{"compound": "Mo1 Pt1 Se4", "space_group": "P2/m", "method": "PET-MAD-S 1.6 (machine-learned potential)", "remark": "doubtful: it includes the strain energy of another functional's geometry", "formation energy [eV per atom]": -0.35}
{"compound": "C1 Cr1 Mo1", "space_group": "P3m1", "method": "DFT (PBE)", "product of resistivity and electron mean free path in the ab plane [10⁻¹⁶ Ω m²]": 8.511, "c-axis resistivity–mean free path product [10⁻¹⁶ Ω m²]": 6.362}